First-principles data

DFT-r2SCAN gives Rh₃Sn (space group No. 69) a density of states within about 0.4 eV of the Fermi level of 1.047 states/eV per atom, a shear modulus (Hill average) of 86.42 GPa, a Young's modulus (Hill average) of 229.8 GPa, a Poisson's ratio (Hill average) of 0.329, a longitudinal speed of sound in a polycrystal of 5.375 km/s and a transverse speed of sound in a polycrystal of 2.712 km/s. DFT-PBEsol gives CaMgS2 (space group Cmcm) a formation energy of -1.8 eV/atom. rVV10 gives Fe₃GaAl (space group No. 166) (remark: doubtful: it includes the strain energy of another functional's geometry) a formation energy of -0.1 eV/atom. PET-OMat-S (machine-learned potential) predicts that Co₂PtTe₆ (space group No. 162) (remark: without LO-TO splitting) has a highest zone-center phonon frequency of 220 cm-1. DFT-r2SCAN predicts that thallium carbonate(001) (space group No. 12) (film 6.4 angstroms in thickness) has a surface energy of 0.1 J/m2. DFT (LDA) gives Na₂Cu₂CrTe₄ (space group No. 12) a net magnetic moment of 0.3 μB/atom. PET-OMAD-S (machine-learned potential) gives Sc₂PtPdGa₄(010) (space group No. 38) (film 10.6 angstroms in thickness) a surface energy of 1.5 J/m2. SevenNet-0 (machine-learned potential) predicts that the (001) surface of WPt2Ni2 (space group C2/m) (8.6 Å film) has a surface energy of 2.0 J/m2. WC gives the (100) surface of SrScSb (space group P4/nmm) (6.8 Å film) a density of states within about 0.2 eV of the Fermi level of 0.970 states/eV per atom. r2SCAN-L gives La₂Pt₄Al₃Sn (space group No. 115) (remark: doubtful: it includes the strain energy of another functional's geometry) a formation energy of -1.1 eV/atom. DFT (LDA) gives a neutral Se-on-Bi antisite (Se_{Bi}) (site 1 of 2) in parkerite-type Ni₃Bi₂Se₂ (supercell size: 28 atoms, reference: pure elements) (remark: doubtful: it includes the strain energy of another functional's geometry) a formation energy of 0.5 eV. PET-OMAD-S (machine-learned potential) gives CuGaSn (space group R-3m) a volume of 19 Å³/atom. DFT-PBEsol gives Fe on the Cr site (Fe_{Cr}) in BaCrS₂ (space group No. 129) (on 1 of 8 sublattice sites) a net spin moment of the cell of 0.000 μB and a largest spin moment on one atom of 3.119 μB. HSEsol predicts that the neutral Co vacancy (V_{Co}) in TaRuCo (space group No. 194) (supercell of 36 atoms) has a density of states within about 0.4 eV of the Fermi level of 0.376 states/eV per atom. DFT (LDA) predicts that a neutral Al-on-In antisite (Al_{In}) (site 2 of 3) in In₃Al₂P₅ (space group No. 8) (supercell size: 30 atoms, reference: pure elements) (remark: doubtful: it includes the strain energy of another functional's geometry) has a formation energy of -0.6 eV. DFT-HSE06 predicts that TaMoNiAl(110) (space group No. 216) (film 6.5 angstroms in thickness) (remark: doubtful: it includes the strain energy of another functional's geometry) has a surface energy of 2.5 J/m2.